Simulation summary

We ran GGA-PBEsol on a neutral In vacancy in InAlPSb [R3m] (28-atom cell, from the pure elements) (remark: doubtful) and found that its defect formation energy is 3.62 eV.
When a neutral Ga vacancy (site 2 of 5) in InGa5N6 [P3m1] (36-atom cell, from the pure elements) is calculated with GGA-PBEsol (remark: doubtful: it includes the strain energy of another functional's geometry), the defect formation energy is 7.75 eV.
When neutral V(O) (site 1 of 4) in Ga4CaO7 [C2/c] (24-atom simulation cell, with respect to the elemental phases) is calculated with DFT-LDA (remark: doubtful: it includes the strain energy of another functional's geometry), the defect formation energy is 4.32 eV.
We ran SevenNet-0 (machine-learned potential) on neutral V(P) in Hf2Si2PI [P4mm] (24-atom simulation cell, with respect to the elemental phases) and found that its defect formation energy is 1.79 eV.
We ran PET-OMat-S (machine-learned potential) on neutral Al(Sc) (site 2 of 2) in Al2Sc3N5 [R-3m] (40-atom simulation cell, with respect to the elemental phases) and found that its defect formation energy is 1.79 eV.
When a neutral C vacancy (next to 3 Si and 1 V) in VSiC2 [P63mc] (32-atom cell, from the pure elements) is calculated with DFT-LDA (remark: doubtful: it includes the strain energy of another functional's geometry), the defect formation energy is 2.17 eV.
When neutral V(O) (site 2 of 2) in Ti2ZrHfO8 [I-4] (24-atom simulation cell, with respect to the elemental phases) is calculated with GGA-PBEsol, the defect formation energy is 5.58 eV.
When neutral V(Pb) (next to 4 Ge) in Pb3Ge2Si [P3m1] (24-atom simulation cell, with respect to the elemental phases) is calculated with r²SCAN (remark: doubtful: it includes the strain energy of another functional's geometry), the defect formation energy is 1.11 eV.
When neutral V(Mg) (site 2 of 4) in Mg4Se3Te [Cm] (32-atom simulation cell, with respect to the elemental phases) is calculated with GGA-PBEsol, the defect formation energy is 3.83 eV.
When a neutral Sb interstitial in In2GaAlSb4 [Pm] (32-atom cell, from the pure elements) is calculated with r²SCAN (remark: doubtful: it includes the strain energy of another functional's geometry), the defect formation energy is 2.26 eV.
We ran r2SCAN+rVV10 on neutral V(Ti) in TiHfPb2O6 [P4mm] (40-atom simulation cell, with respect to the elemental phases) (remark: doubtful: it includes the strain energy of another functional's geometry) and found that its defect formation energy is 13.44 eV.
When neutral V(Se) (site 4 of 4) in Mo4S3Se4Te [Cm] (24-atom simulation cell, with respect to the elemental phases) is calculated with PBE+D3(BJ), the defect formation energy is 3.12 eV.
We ran GGA-PBEsol on neutral V(In) in InIrLi2 [F-43m] (32-atom simulation cell, with respect to the elemental phases) and found that its defect formation energy is 2.82 eV.
We ran PBE+D3(BJ) on neutral V(Mg) (next to 2 P and 2 Se) in Mg4P2Se [P4/mmm] (28-atom simulation cell, with respect to the elemental phases) (remark: doubtful: it includes the strain energy of another functional's geometry) and found that its defect formation energy is 2.34 eV.
We ran DFT-LDA on neutral V(Ge) in Si2CGe [P3m1] (36-atom simulation cell, with respect to the elemental phases) (remark: doubtful: it includes the strain energy of another functional's geometry) and found that its defect formation energy is -1.40 eV.
When neutral V(O) (next to 1 Ir and 2 Ti) in IrTiO4 [Cmmm] (24-atom simulation cell, with respect to the elemental phases) is calculated with GGA-PBEsol, the defect formation energy is 3.76 eV.
We ran r²SCAN on neutral Al(P) in Al2PAs [R-3m] (52-atom simulation cell, with respect to the elemental phases) (remark: doubtful: it includes the strain energy of another functional's geometry) and found that its defect formation energy is 2.06 eV.
When neutral V(W) (site 1 of 3) in W3NbS2Se6 [P3m1] (36-atom simulation cell, with respect to the elemental phases) is calculated with rev-vdW-DF2, the defect formation energy is 4.76 eV.
We ran MACE-MPA-0 (machine-learned potential) on a neutral Sb-on-Na antisite (site 2 of 2) in Na6HgSb [P-6m2] (24-atom cell, from the pure elements) and found that its defect formation energy is -0.96 eV.
We ran RPBE on neutral V(Nb) in MoNbCN [P3m1] (36-atom simulation cell, with respect to the elemental phases) (remark: doubtful: it includes the strain energy of another functional's geometry) and found that its defect formation energy is 1.36 eV.
We ran MACE-MPA-0 (machine-learned potential) on neutral V(O) in Si2N2O [Cmc21] (40-atom simulation cell, with respect to the elemental phases) and found that its defect formation energy is 6.13 eV.
When neutral V(O) (site 3 of 3) in SiO2 [Ima2] (supercell of 36 atoms, under oxygen-rich conditions) is calculated with LAK (remark: doubtful: it includes the strain energy of another functional's geometry), the defect formation energy is 5.82 eV.
We ran GGA-PBEsol on neutral V(Zr) in ZrHfO4 [P-4m2] ((001) biaxial strain ε = -0.75%, 24-atom cell, relative to the pure elements) (remark: doubtful: it includes the strain energy of another functional's geometry) and found that its defect formation energy is 16.37 eV.
We ran PET-OMat-S (machine-learned potential) on neutral As(i) in MgNaAs [P4/nmm] ((001) biaxial strain ε = -2.4%, 24-atom cell, relative to the pure elements) and found that its defect formation energy is 1.93 eV.